Calculated properties

According to DD-RSH-CAM with spin-orbit coupling, NaSrP (P-62m) has a calculated DD-RSH-CAM minimum direct gap minus fundamental gap of 0.00 eV. According to DD-RSH-CAM with spin-orbit coupling, Cs2NaAlP2 (Ibam, no. 72) has a calculated DD-RSH-CAM minimum direct gap minus fundamental gap of 0.23 eV. According to DD-RSH-CAM with spin-orbit coupling, KSn2Se4 (Cm, no. 8) has a calculated DD-RSH-CAM minimum direct gap minus fundamental gap of 0.20 eV. According to DD-RSH-CAM with spin-orbit coupling, ZnIn2Te4 (I-4) has a calculated DD-RSH-CAM minimum direct gap minus fundamental gap of 0.00 eV.